PBE+U predicts that CaPrMn2O6 (space group Pmn21) has a lattice constant a of 7.674 Å, a lattice constant b of 5.532 Å and a lattice constant c of 5.457 Å.
PBE+U predicts that Cs3VGe2O7 (space group C2/c) has a lattice constant a of 9.800 Å, a lattice constant b of 18.10 Å, a lattice constant c of 7.892 Å and a β of the conventional cell of 126.9 °.
DFT (PBE) predicts that Hg2ZnS2Se (space group P3m1) (-2% [1-100] uniaxial strain) has a lattice constant a of 4.099 Å, a lattice constant c of 10.38 Å, a density of 6.604 g/cm³, a mean distance to the nearest neighbour of 2.503 Å, a shortest distance from S to its first shell of neighbours of 2.448 Å and a longest distance from S to its first shell of neighbours of 2.582 Å.
Experiment gives unstrained YNbO4 (β-fergusonite, C2/c) a density of 5.57 g/cm³ (calculated from cell). DFT (r2SCAN) gives YNbO4 (space group P21) (-3% biaxial strain in the (001) plane) a lattice constant a of 5.038 Å, a lattice constant b of 5.038 Å, a lattice constant c of 5.502 Å, a density of 5.878 g/cm³, a mean distance to the nearest neighbour of 2.011 Å and a longest distance from O to its first shell of neighbours of 2.423 Å.